Calculated properties

r²SCAN predicts that YRh2P2 [P4/nmm] has a calculated energy gap of 0.00 eV. HSE06 gives In₂Se₅ [I4/m] a calculated energy gap of 1.94 eV.